Calculations on the W_{Nb} defect in rhombohedral TaNbCN (R-3m, rhombohedral) (1/8 substitution) with PET-MAD-S 1.6 (machine-learned potential) yield a substitutional energy of 2.1 eV. Calculations on Ru substituting for Be in BeO (P42/mnm) (1 in 16) with DFT-r2SCAN yield a substitutional energy of 9.5 eV. With DFT-HSE06, we obtain for the Cu_{Si} defect in hexagonal WSi2 (1/18 substitution) (remark: doubtful: it includes the strain energy of another functional's geometry) a substitutional energy of 0.3 eV. With DFT-HSE06, we obtain for Ga substituting for Al (14-fold site) in IrCuAl2 (Cmme) (1 in 24) a substitutional energy of 0.7 eV. Calculations on the P_{S} defect (next to 3 W) in orthorhombic W3VS6Se2 (Imm2, orthorhombic) (1/12 substitution) with rVV10 yield a substitutional energy of 1.9 eV. Calculations on the Sn_{As} defect (8-fold site) in orthorhombic Sr2Ag4SbAs3 (C222, orthorhombic) (1/9 substitution) with r2SCAN+SOC (remark: doubtful: it includes the strain energy of another functional's geometry) yield a substitutional energy of 0.1 eV. Calculations on the Sb_{Ge} defect (next to 4 Sn) in tetragonal SnGe2 (I-4m2, tetragonal) (1/20 substitution) with DFT-PBEsol yield a substitutional energy of 0.4 eV. With DFT-r2SCAN, we obtain for Fe substituting for Ti in baddeleyite-type TiO2 (P21/c) (1 in 16) a substitutional energy of 6.6 eV. With PET-OMAD-S (machine-learned potential), we obtain for Au substituting for Rh in IrRhNi2 (I-4m2) (1 in 9) a substitutional energy of 1.0 eV. Calculations on Ge substituting for In in MgIn2SnAs4 (I-42m) (1 in 10) with BEEF-vdW yield a substitutional energy of 0.9 eV. Calculations on the Nb_{Hf} defect in hexagonal Hf2Cr3Si (P6_3/mmc, hexagonal) (1/12 substitution) with SOGGA (remark: doubtful: it includes the strain energy of another functional's geometry) yield a substitutional energy of 0.0 eV. With DFT-HSE06, we obtain for the Ag_{Ru} defect (site 2 of 2) in 9R-BaRuO3 (1/6 substitution) (remark: doubtful: it includes the strain energy of another functional's geometry) a substitutional energy of 4.2 eV. With DFT-r2SCAN, we obtain for Mn substituting for Nb in D022 NbAl3 (I4/mmm) (1 in 9) a substitutional energy of 1.4 eV. With r2SCAN+rVV10, we obtain for the Ni_{Ag} defect (site 2 of 3) in monoclinic Ag5Cu4 (C2/m, monoclinic) (1/20 substitution) (remark: doubtful: it includes the strain energy of another functional's geometry) a substitutional energy of 0.6 eV. Calculations on Lu substituting for Ba in tetragonal BaTiO3 (P4mm) (1 in 8) with DFT-HSE06 (remark: doubtful: it includes the strain energy of another functional's geometry) yield a substitutional energy of 0.4 eV. Calculations on the Hf_{Zr} defect in rhombohedral Zr2V3Cr (R-3m, rhombohedral) (1/8 substitution) with r2SCAN+SOC yield a substitutional energy of -0.1 eV. With OFR2, we obtain for the Pb_{In} defect in tetragonal AuAg2In (P4/mmm, tetragonal) (1/8 substitution) (remark: doubtful: it includes the strain energy of another functional's geometry) a substitutional energy of 0.7 eV. With AM05, we obtain for the Zr_{Ba} defect (site 2 of 2) in trigonal Ba3Cu4P4 (P-3m1, trigonal) (1/9 substitution) (remark: doubtful: it includes the strain energy of another functional's geometry) a substitutional energy of 0.4 eV. Calculations on Re substituting for Zr in 1T-ZrTe2 (P-3m1) (1 in 9) with DFT-HSE06 (remark: doubtful: it includes the strain energy of another functional's geometry) yield a substitutional energy of 4.1 eV. Calculations on the K_{Sr} defect (next to 1 Au and 2 Pd) in tetragonal Sr8Pd5Au (I-4, tetragonal) (1/16 substitution) with r2SCAN+SOC (remark: doubtful: it includes the strain energy of another functional's geometry) yield a substitutional energy of 1.0 eV. With DFT-PBEsol, we obtain for the N_{O} defect in orthorhombic YAuOSe (Cmme, orthorhombic) (1/8 substitution) a substitutional energy of 4.4 eV. Calculations on the Bi_{Te} defect (site 1 of 3) in orthorhombic Ag2SnTe3 (Fdd2, orthorhombic) (1/12 substitution) with DFT-r2SCAN yield a substitutional energy of 0.7 eV. Calculations on In substituting for Nb in A15 Nb3Sn (Pm-3n) (1 in 24) with PET-MAD-S 1.6 (machine-learned potential) yield a substitutional energy of 0.8 eV. Calculations on the Fe_{Co} defect in tetragonal CoPtO4 (I4_1md, tetragonal) (1/4 substitution) with DFT-r2SCAN (remark: doubtful) yield a substitutional energy of -0.8 eV. With DFT-r2SCAN, we obtain for the Zn_{Sn} defect (site 3 of 3) in hexagonal ScFe6Sn6 (P6/mmm, hexagonal) (1/18 substitution) (remark: doubtful) a substitutional energy of 0.4 eV. With DFT-HSE06, we obtain for the Pb_{Ag} defect in tetragonal Ag2MnSnS4 (I-42m, tetragonal) (1/8 substitution) (remark: doubtful: it includes the strain energy of another functional's geometry) a substitutional energy of 1.2 eV. With DFT-PBEsol, we obtain for the Nb_{Mo} defect in beta-Mn-type Mo3Al2C (1/12 substitution) a substitutional energy of -0.7 eV. With DFT-r2SCAN, we obtain for the Pb_{Sr} defect in cubic SrGd2O4 (Fd-3m, cubic) (1/4 substitution) (remark: doubtful: it includes the strain energy of another functional's geometry) a substitutional energy of 4.0 eV. Calculations on the Sb_{Te} defect (next to 4 Zn) in monoclinic Mg2Zn4Se3Te3 (Cm, monoclinic) (1/9 substitution) with DFT (LDA) (remark: doubtful: it includes the strain energy of another functional's geometry) yield a substitutional energy of 1.5 eV. Calculations on the Co_{Cu} defect in monoclinic Cu2CrGaO4 (C2/m, monoclinic) (1/8 substitution) with DFT-r2SCAN yield a substitutional energy of 0.5 eV. With DFT-PBEsol, we obtain for Hf substituting for Ti (site 1 of 2) in NbTi3O8 (C2/m) (1 in 12) a substitutional energy of -0.9 eV. With r2SCAN+SOC, we obtain for the Hg_{Ga} defect in rhombohedral Cr3GaN (R-3m, rhombohedral) (1/7 substitution) a substitutional energy of 1.2 eV.